Computed values

| formula | space group | case | functional | remark | theoretical band gap E<sub>g</sub> [eV] |
|---|---|---|---|---|---|
| RbBeBr<sub>2</sub>Cl | #36 | - | GW (G₀W₀@HSE06) | - | 7.39 |
| Pb<sub>2</sub>Sn<sub>2</sub>SeTe<sub>3</sub> | #160 | +0.5% biaxial strain parallel to (0001) | r²SCAN | doubtful: the cells may differ in a second way, such as a distortion that only some of them made, so their differences needn't come from the stated change | 0.51 |